Calculated properties

According to DFT-PBE, ZnAl<sub>2</sub>P<sub>2</sub>I<sub>2</sub> [No. 5] (+2% (001) biaxial strain, out-of-plane dimension fixed) has a mean distance to the nearest neighbour of 2.449 Å, a shortest distance from P to its first shell of neighbours of 2.317 Å and a longest distance from P to its first shell of neighbours of 2.339 Å.
At the DFT-PBE level, lithium palladium hydride (Li<sub>2</sub>PdH<sub>4</sub>) [No. 139] (+3% (001) biaxial strain, out-of-plane dimension fixed) shows a mean distance to the nearest neighbour of 1.825 Å, a shortest distance from Pd to its first shell of neighbours of 1.650 Å and a longest distance from Pd to its first shell of neighbours of 1.650 Å.